Computed values

LN-type TiZnO3, 600 K by DFT-r2SCAN → cubic forces at classical thermal displacements percent of harmonic 22, four phonon percent of heat carrying phonons scattering 18, tunnelling percent of conductivity 30
SnRhTe [P21/c] by r²SCAN + SOC (remark: The undoped crystal's own electrons and holes change the coefficient by 10 μV/K or more up to 10¹⁸ per cm³ at 300 K, up to 10¹⁹ at 600 K and up to 10²⁰ at 900 K, and the second set's often at heavier doping and lower temperature too. Those values hang on the gap, and on giving electrons and holes the same relaxation time. r2SCAN usually makes a gap too narrow. HSE06 gives these bands a gap of 0.49 eV) → undoped conductivity over relaxation time (300 K) 0.018 ×10¹⁸ per Ω m s, undoped conductivity over relaxation time (600 K) 0.57 ×10¹⁸ per Ω m s, undoped conductivity over relaxation time (900 K) 2.7 ×10¹⁸ per Ω m s